Calculated properties

TlCsGeCl₅Br (No. 44)
functional: DFT-r2SCAN
E_f: -1.35 eV/atom

GaB₂P₃ (No. 156), +0.8% biaxial strain in the (0001) plane
functional: r2SCANh
calculated direct band gap: 2.032 eV
E(ε) − E(0): 1.652 meV/atom
mean biaxial stress (tension positive): 2.409 GPa

Sn₂InNi₃ (No. 191), +3% biaxial strain in the (0001) plane, other dimensions held
functional: SG4
remark: without LO-TO splitting
highest-frequency Γ mode without LO–TO splitting: 238 cm⁻¹

Rb3TaTe2Po2 (Fmm2)
functional: DFT-r2SCAN
electron effective mass: 0.90 m_e

Ba₃STe₂ (No. 139)
functional: MN15
calculated VBM–CBM gap: 3.28 eV

TlLi₂AsI₆ (No. 148), +1% uniaxial strain along [0001]
functional: MACE-MPA-0 (machine-learned potential)
E(ε) − E(0): 0.134 meV/atom
longitudinal stress in uniaxial tension (+) or compression (−): 0.110 GPa

PdCoZr₄ (No. 123)
functional: rev-vdW-DF2
remark: doubtful: it includes the strain energy of another functional's geometry
E_f: -0.35 eV/atom

Pb₃SSe₂ (No. 15)
functional: optB88-vdW
lowest optical phonon frequency at Γ (imaginary shown as negative): 37.21 cm⁻¹

SrPb3O4 (Pm)
functional: r2SCAN+rVV10
electron effective mass: 0.35 m_e

AlMg₂NO₂ (No. 36)
functional: DFT-PBEsol
Debye temperature Θ_D from the average sound velocity: 683.4 K

AgCuIn₂ (No. 6)
functional: DFT-r2SCAN
N(E) within ~0.2 eV of E_F: 0.332 states/eV per atom

ZnCdMg₂Te₄ (No. 8), +1.5% uniaxial strain along [010]
functional: DFT-r2SCAN
a: 16.71 Å
cell parameter along the b axis: 4.588 Å
lattice parameter c: 7.778 Å
density ρ: 4.634 g/cc
mean nearest-neighbor separation: 2.735 Å
shortest bond length from Te to its first coordination sphere: 2.672 Å

InCu3O2 (R-3m)
functional: MACE-MPA-0 (machine-learned potential)
E_f: -0.53 eV/atom

KRb3Cl4F4 (Amm2)
functional: SG4
remark: doubtful: it includes the strain energy of another functional's geometry
E_f: -1.78 eV/atom

SnIr₃Ti₃Li₃Si₂ (No. 44), +1.5% biaxial strain in the (100) plane
functional: DFT-HSE06
calculated direct band gap: 1.841 eV
E(ε) − E(0): 6.882 meV/atom
mean biaxial stress (tension positive): 5.167 GPa

Al₂GaHf (No. 123)
functional: DFT (LDA)
ρ_0λ along c: 8.619 10⁻¹⁶ Ω m²

GaCd₂Au (No. 160)
functional: DFT-r2SCAN
cell volume per atom: 21.7 Å³ per atom

NiPtGeSi (No. 25), at 2.5 GPa
functional: SevenNet-0 (machine-learned potential)
lowest optical phonon frequency at Γ (imaginary shown as negative): 102.7 cm⁻¹

SrIrGe2 (R-3m)
functional: DFT (LDA)
remark: without LO-TO splitting
highest-frequency Γ mode without LO–TO splitting: 208 cm⁻¹

HfRb₂IBr₅ (No. 107), +2.25% shear strain between [110] and [001]
functional: AM05
calculated direct band gap: 2.679 eV

V₂S₅ (No. 15)
functional: PET-OMat-S (machine-learned potential)
lowest optical phonon frequency at Γ (imaginary shown as negative): 83.42 cm⁻¹

CuNiY₂ (No. 38)
functional: SCAN+rVV10
cell volume per atom: 20.4 Å³ per atom

ZrTiGe2O8 (Immm)
functional: r2SCAN+D3(BJ)-ATM
average electronic part of the relative permittivity: 4.914
long-wavelength index of refraction (isotropic average): 2.217

AlB2-type CaSi₂ (No. 191)
functional: HISS
lowest optical phonon frequency at Γ (imaginary shown as negative): -123.9 cm⁻¹